We ran r2SCAN on HSE06 geometries on a pair made of substitutional C on the O site and a vacant O site (C_O–Vac_O) in beta-gallium(III) oxide (space group C2/m) (charge +1, spin 1/2, on the O site with 3 Ga at a mean 1.91 Å and the O site with 4 Ga at a mean 2.01 Å, about Cs symmetry, nucleus: Ga with 4 O at 1.84 to 1.88 Å, 3.17 Å from the atom with the most spin) (remark: this charge is never the stable one; the isotropic part lacks core polarization; in a test radical the isotropic part was over 25% off the all-electron value) and found that its A_iso(⁶⁹Ga) is -11.4 MHz and its Ga-69 dipolar hyperfine constant A_dip (A∥ = A_iso + 2A_dip) is 0.36 MHz.

When substitutional Cu on the Ga site (Cu_Ga) in gallium(III) nitride (charge +1, spin 3/2, about C3v symmetry, nucleus: Ga with 4 N at 1.94 to 1.96 Å, 5.2 Å from the atom with the most spin) is calculated with r2SCAN on HSE06 geometries (remark: the isotropic part lacks core polarization; in a test radical the isotropic part was over 25% off the all-electron value), the A_iso(⁶⁹Ga) is -4.16 MHz and the Ga-69 dipolar hyperfine constant A_dip (A∥ = A_iso + 2A_dip) is -0.08 MHz.

When C on O's site next to Ga on Si's site in α-quartz SiO2 (space group P3221) (charge -1, spin 1, about C1 symmetry, nucleus: Ga with 3 O at 1.81 to 1.82 Å and 1 C at 1.89 Å, part of the defect, 1.89 Å from the atom with the most spin) is calculated with DD-PBE0 on HSE06 geometries (remark: the isotropic part lacks core polarization), the A_iso(⁶⁹Ga) is -102 MHz and the Ga-69 dipolar hyperfine constant A_dip (A∥ = A_iso + 2A_dip) is -5.01 MHz.

We ran hybrid DFT (HSE06) on a pair made of a vacant As site and interstitial H (Vac_As–H_i) in gallium(III) arsenide (charge +1, spin 1/2, about Cs symmetry, nucleus: Ga with 3 As at 2.46 to 2.48 Å and 1 H at 2.79 Å, with the most spin) (remark: this charge is never the stable one; the isotropic part lacks core polarization) and found that its A_iso(⁶⁹Ga) is 1626 MHz and its Ga-69 dipolar hyperfine constant A_dip (A∥ = A_iso + 2A_dip) is 71.6 MHz.